Simulation summary

[HSE06+SOC] Al0.0625Ga0.9375As/Al0.5Ga0.5As on GaAs(001): electron barrier from the first layer into the second = 0.330 eV, hole barrier from the first layer into the second = 0.253 eV, calculated first layer's gap = 1.37 eV, calculated second layer's gap = 1.96 eV